Calculated properties

Calculations on Ag6N2O6SeS [R3] with PBE0+SOC yield a bulk elastic modulus of 31 GPa.
Calculations on Cd4In6O12Te [I-43m] with PBEsol yield a bulk elastic modulus of 75 GPa.
Calculations on Cd6Se3TeS2 [P31m] with PBEsol yield a bulk elastic modulus of 53 GPa.
With PET-MAD-S 1.6 (machine-learned potential), we obtain for LaRu2SiAs [I4mm] a bulk elastic modulus of 103 GPa.
With GFN1-xTB (tight binding), we obtain for Al4P2AsSb [P-42m] a bulk elastic modulus of 58 GPa.
Calculations on Ca2Cu2SiGe [P-6m2] with PBEsol yield a bulk elastic modulus of 62 GPa.
With PET-MAD-S 1.6 (machine-learned potential), we obtain for InAlS2 [Ima2] a bulk elastic modulus of 35 GPa.
With vdW-DF3-opt1, we obtain for NaLiAg2HfS4 [P-42m] a bulk elastic modulus of 32 GPa.
Calculations on MgRh2NiC [P4/mmm] with LDA yield a bulk elastic modulus of 227 GPa.
With HISS, we obtain for LaYS2 [P4/mmm] a bulk elastic modulus of 95 GPa.
Calculations on CaRu2BGe2 [P4/mmm] with PBEsol yield a bulk elastic modulus of 148 GPa.
Calculations on MoCrN [P4/nmm] with HSE06 yield a bulk elastic modulus of 342 GPa.
Calculations on SrCaCd4O6 [C2] with MACE-MPA-0+D3(BJ) (machine-learned potential) yield a bulk elastic modulus of 111 GPa.
With PBEsol, we obtain for MgZr3C [Pm-3m] a bulk elastic modulus of 127 GPa.
Calculations on InGaAlPTe3 [Cm] with PBEsol yield a bulk elastic modulus of 40 GPa.
With BEEF-vdW, we obtain for KRbH2I4 [I422] a bulk elastic modulus of 9 GPa.
Calculations on CsRbSeF6 [P3m1] with PET-MAD-S 1.6 (machine-learned potential) yield a bulk elastic modulus of 27 GPa.
With PBEsol, we obtain for CsNaSe [P-6m2] a bulk elastic modulus of 18 GPa.
With PBEsol, we obtain for TaVN2 [P31m] a bulk elastic modulus of 309 GPa.
Calculations on Ba2MgSeO6 [Fm-3m] with PBEsol yield a bulk elastic modulus of 130 GPa.
With PET-OMAD-S (machine-learned potential), we obtain for CsYSSe [R3m] a bulk elastic modulus of 41 GPa.
With SevenNet-l3i5 (machine-learned potential), we obtain for HfNbGaC [P-3m1] a bulk elastic modulus of 157 GPa.
Calculations on InAl4Sb5 [R3m] with PBEsol yield a bulk elastic modulus of 51 GPa.
With PBEsol, we obtain for Sr2Si3Al [P-6m2] a bulk elastic modulus of 54 GPa.